DFT results

Formula; Case; Functional; Remark; Result
free-standing (101) slab of polar orthorhombic (Pca21) Hf₀.₅Zr₀.₅O₂ with 8 cation layers; polar axis c, Hf and Zr in alternate planes, with 1 × (O replaced by N on the positive face and O replaced by F on the negative face) per 37 Å² cell; one-shot HSE06 on r2SCAN+rVV10 orbitals and geometries; not checked against measurements; "surface energy (mean of both faces, relative to the crystal and free HF and NH3 and H2O at 0 K) 1.72 J/m²; energy relative to the bulk monoclinic (P21/c) phase and free HF and NH3 and H2O at 0 K 560.5 meV per cation; energy of the crystal that it was cut from relative to the bulk monoclinic (P21/c) phase 66.1 meV per cation; energy change from the bare film (per pair of charges put on the faces, taking up HF and NH3 and giving off H2O, negative if favorable) -0.374 eV; change in ionisation energy from the bare film (from the bulk band edge, mean of both faces) 0.46 eV"
free-standing (101) slab of tetragonal (P42/nmc) HfO₂ with 5 cation layers; 3 adsorbed NH₃ per face per 45 Å² surface unit cell, indices based on a 3.6 × 3.6 × 5.2 Å unit cell; PBEsol on r2SCAN+rVV10 geometries; "not checked against measurements; it may have no barrier to the lower form; only metastable"; "surface energy (mean of both faces, relative to the crystal and free NH3 at 0 K) 0.19 J/m²; energy relative to the bulk monoclinic (P21/c) phase and free NH3 at 0 K 187.7 meV per cation; energy change from the bare film (per NH3 taken up, negative if favorable) -0.979 eV"